CuScS2 (P3m1) | r2SCAN+rVV10 | asymmetry η of the gradient at Sc 0.00 | quadrupole coupling of ⁴⁵Sc 2.74 MHz